First-principles data

- perovskite-type BaZrO3 in which calcium replaces 2 of the barium atoms in 8 formula units, one quasi-random cell, stress-free, space group Pmm2: r2SCAN+rVV10 (remark: not checked against measurements) mean bond length of Ca 2.597 Å, shortest bond of Ca 2.445 Å, effective coordination number of Ca 6.9, largest displacement of Ca from its ideal site 0.40 Å, mean bond length of Ba 2.869 Å, shortest bond of Ba 2.657 Å
- CaGeO3 with the perovskite structure, Pnma (No. 62), relaxed to zero stress: r2SCAN+rVV10 (remark: not checked against measurements) mean bond length of Ca 2.450 Å, shortest bond of Ca 2.315 Å, effective coordination number of Ca 8.2, largest displacement of Ca from its ideal site 0.19 Å, mean bond length of Ge 1.899 Å, shortest bond of Ge 1.896 Å